Simulation summary

* orthorhombic Hg2Zn5Se7 (space group Imm2, #44), Al substitutional on Hg (Al_{Hg}), 1 in 4: DFT (r2SCAN) lattice parameter a 4.111 Å, b lattice parameter 28.74 Å, length of lattice vector c 5.773 Å, average of the 4 shortest interatomic distances from the doping site 2.424 Å, relative change in volume per atom -0.353 %
* monoclinic Sr2Zr3O8 (space group C2/m, #12), Sc substitutional on Zr (Sc_{Zr}) (site 2 of 2), 1 in 6: DFT (r2SCAN) lattice parameter a 11.89 Å, b lattice parameter 6.544 Å, length of lattice vector c 5.500 Å, average of the 6 shortest interatomic distances from the doping site 2.131 Å, relative change in volume per atom -0.295 %